Simulation summary

When Ir$_4$Sb$_4$Se$_3$S (space group R3) is calculated with revTPSS, the theoretical electronic band gap is 1.25 eV.

We ran PBEsol on HfCoAl2 (space group Cmcm) (remark: without LO-TO splitting) and found that its top zone-centre optical mode is 400 cm-1.

We ran PBEsol on Zr$_8$Zn$_3$CdO$_2$ (space group P1) and found that its formation energy is -0.94 eV per atom.

We ran r2SCAN+D4 on a 2D sheet of BiSbTe$_3$ (space group P2$_1$/m) (layer number N = 1) and found that its theoretical electronic band gap is 1.06 eV.

When Ga2Te3 (space group I41md) is calculated with PBE0, the theoretical maximum gap around the Fermi energy is 2.414 eV and the theoretical gap between the highest occupied and lowest unoccupied levels is 2.414 eV. Measurements on Ga2Te3 (sphalerite, F-43m) find a band gap of 1.35 eV (298 K).

We ran PET-OMat-S+D3(BJ) (machine-learned potential) on the point defect Cu$_{\mathrm{Te}}$ in tellurium (Te) (space group P3$_1$21) (substitution level 1/27) and found that its ΔE$_{sub}$ is 0.57 eV.

We ran HSE06 on a (110) film of Ta5Nb4Pt (about 9 Å thick ({110} on the underlying cubic axes)) and found that its work function φ is 4.71 eV.

We ran rSCAN on CaMnIrO$_4$ (space group P2/m) (remark: doubtful: it includes the strain energy of another functional's geometry) and found that its alloy formation enthalpy from the Cmmm parent compounds Ca$_2$IrO$_4$ and Mn$_2$IrO$_4$ is -33.09 meV per atom.